Simulation summary

Compound, Space group, Case, Method, Remark, Result
CdAs2, P2_1/c, "(100) facet, 9.6 Å slab", HSE06, -, electron affinity 3.35 eV
Ti2WMoC3, P1, "tantalum on the molybdenum site, 1/4 substitution", r2SCAN, -, substitution energy -0.75 eV
chalcopyrite AgAlTe2, -, "cadmium on the aluminum site, 1/8 substitution", r2SCAN+D3(BJ)+SOC, doubtful: it includes the strain energy of another functional's geometry, substitution energy 0.86 eV
Mo2CSi, P-6m2, -, r2SCAN+SOC, -, density of states within about 0.2 eV of the Fermi level 0.371 states/eV per atom; mean Fermi velocity 4.308 10⁵ m/s